Calculated properties

Q: What does r²SCAN give for an O atom (bonded to 1 In and 2 Ga; 3.91 Å from the defect) at an O vacancy holding two H (charge 0; as two H on metals; the missing O was bonded to 2 In, 1 Ga and 1 Zn; nearest metals Ga at 1.8 Å, In at 2.2 Å, In at 2.3 Å, Zn at 2.3 Å and In at 3.6 Å) in non-crystalline InGaZnO4 formed by cooling at 270 kelvin per picosecond (remark: such values missed their lab check; a learned potential made the glass)?
A: The quadrupole coupling C_Q of ¹⁷O is 6.28 MHz and the field-gradient asymmetry η is 0.31.